LaAuAl6 (P4/mmm); r2SCAN; density 5.14 g/cm³; energy above competing phases 33 meV/atom; cohesive energy 4.03 eV/atom; states at Fermi level 0.24 per eV per atom
Au3Ge2P4 (C2/c); r2SCAN; density 8.08 g/cm³; cohesive energy 3.64 eV/atom; states at Fermi level 0.178 per eV per atom
Ag8Ir8O27 (Pm); r2SCAN; density 9.19 g/cm³; energy above competing phases 35 meV/atom; cohesive energy 4.23 eV/atom; states at Fermi level 0.44 per eV per atom
Ba3Ir7O18 (R-3m); r2SCAN; density 7.89 g/cm³; cohesive energy 5.18 eV/atom; states at Fermi level 0.319 per eV per atom
Ni2N (P4/mmm); r2SCAN; density 7.79 g/cm³; energy above competing phases 95 meV/atom; cohesive energy 4.61 eV/atom; states at Fermi level 0.66 per eV per atom
AgW2Se2S2I (Pc); r²SCAN+rVV10; density 7.37 g/cm³; energy above competing phases 26 meV/atom; cohesive energy 4.74 eV/atom
Ca2Y3Ni10Ir2 (Imm2); r2SCAN; density 8.08 g/cm³; energy above competing phases 61 meV/atom; cohesive energy 4.86 eV/atom; states at Fermi level 0.76 per eV per atom
Ti13W2O32 (C2); r²SCAN+rVV10; density 5.05 g/cm³; energy above competing phases 26 meV/atom; cohesive energy 6.83 eV/atom
ordered Mg0.75Cd0.25O (I4/mmm); r2SCAN; density 4.95 g/cm³; energy above competing phases 101 meV/atom; cohesive energy 4.64 eV/atom
CoSn2 (I4/mcm); r2SCAN; density 9.04 g/cm³; cohesive energy 3.64 eV/atom; states at Fermi level 0.294 per eV per atom
SrAl2C2 (P-3m1); r2SCAN; density 3.90 g/cm³; energy above competing phases -4 meV/atom; cohesive energy 5.07 eV/atom
Ta2WO8 (Cmm2); r2SCAN; density 8.58 g/cm³; energy above competing phases 7 meV/atom; cohesive energy 7.04 eV/atom
Zr3Ta3C (Fd-3m); PBEsol; density 11.05 g/cm³; energy above competing phases 100 meV/atom; states at Fermi level 1.26 per eV per atom
CsPd2GeAs (P21/m); r2SCAN; density 6.09 g/cm³; energy above competing phases 63 meV/atom; cohesive energy 3.63 eV/atom; states at Fermi level 0.31 per eV per atom
Bi(HSeO3)(SeO3) (Cmc21); r²SCAN+D4; density 4.61 g/cm³; energy above competing phases 46 meV/atom
As2Se3 (Pna21); r²SCAN+D4; density 4.52 g/cm³; energy above competing phases 22 meV/atom; vs measured: As2Se3 (monoclinic, P21/c): density 4.85 g/cm³ (single crystal, 293 K)
Cs2TlBiTe3 (P213); r²SCAN+rVV10; density 5.89 g/cm³; cohesive energy 2.77 eV/atom
Ba2SrIrO6 (C2/m); r2SCAN; density 6.89 g/cm³; energy above competing phases -57 meV/atom; cohesive energy 5.32 eV/atom
Sr10(O2)(PO4)6 (P-3); r2SCAN; density 4.14 g/cm³; energy above competing phases -7 meV/atom; cohesive energy 5.76 eV/atom
Ba2WRe2O12 (P-1); r2SCAN; density 5.49 g/cm³; energy above competing phases 35 meV/atom; cohesive energy 6.01 eV/atom
TiGeO4 (I-4m2); r²SCAN+rVV10; density 4.68 g/cm³; energy above competing phases 69 meV/atom; cohesive energy 5.97 eV/atom
Li2GeSe3 (P21/c); r²SCAN+rVV10; density 3.74 g/cm³; energy above competing phases 29 meV/atom; cohesive energy 3.43 eV/atom
RbLiBaCaH6 (F-43m); r2SCAN; density 2.95 g/cm³; cohesive energy 2.54 eV/atom
In2W2O7 (P21/c); r2SCAN; density 6.96 g/cm³; energy above competing phases 67 meV/atom; cohesive energy 5.62 eV/atom
Pb4Nb3Se6 (P31m); r²SCAN+rVV10; density 7.82 g/cm³; energy above competing phases 94 meV/atom; cohesive energy 4.45 eV/atom; states at Fermi level 0.41 per eV per atom
Ti2TaIr3 (Pmma); r2SCAN; density 15.46 g/cm³; energy above competing phases 56 meV/atom; cohesive energy 7.26 eV/atom; states at Fermi level 0.84 per eV per atom
pyrochlore Sm2Pt2O7; r2SCAN; density 9.65 g/cm³; energy above competing phases -100 meV/atom
Tl16La16PdTi15O64 (P4mm); r²SCAN+U+rVV10; density 7.31 g/cm³; energy above competing phases 42 meV/atom
NiPtSi (P-62m); r2SCAN; density 12.39 g/cm³; energy above competing phases 32 meV/atom; cohesive energy 5.62 eV/atom; states at Fermi level 0.23 per eV per atom
Ni2Sn (P63/mmc); PBEsol; density 9.72 g/cm³; energy above competing phases 77 meV/atom; states at Fermi level 0.62 per eV per atom
VMnP (Pnma); r²SCAN+rVV10; density 6.39 g/cm³; energy above competing phases -44 meV/atom; cohesive energy 4.76 eV/atom; states at Fermi level 0.59 per eV per atom
half-Heusler LiGaSn; r2SCAN; density 5.11 g/cm³; energy above competing phases -50 meV/atom; cohesive energy 2.86 eV/atom; states at Fermi level 0.03 per eV per atom